DFT results

crystal  symmetry  functional  result
Cl4Na2Pd  P4/ncc, No. 130  DFT-r2SCAN  band gap pressure coefficient -56.4 meV/GPa; calculated dE_g/d ln V 1.09 eV; calculated a_V (lowest direct gap) 1.09 eV; bulk modulus (K) 19.3 GPa
NiSO3·6H2O  R3, No. 146  r²SCAN+U+rVV10  band gap pressure coefficient 171 meV/GPa; calculated dE_g/d ln V -6.07 eV; calculated a_V (lowest direct gap) -6.06 eV; relative change in magnetic moment per unit volumetric strain, (dM/M)/(dV/V) -0.01; bulk modulus (K) 35.5 GPa
F6NiSi  R-3, No. 148  r²SCAN+U  band gap pressure coefficient 41.2 meV/GPa; calculated dE_g/d ln V -1.65 eV; calculated a_V (lowest direct gap) -1.65 eV; relative change in magnetic moment per unit volumetric strain, (dM/M)/(dV/V) -0.01; bulk modulus (K) 40.0 GPa
C16H16Cl2N4O6  P-1, No. 2  r²SCAN+rVV10  band gap pressure coefficient -84.4 meV/GPa; calculated dE_g/d ln V 1.21 eV; calculated a_V (lowest direct gap) 1.12 eV; bulk modulus (K) 14.3 GPa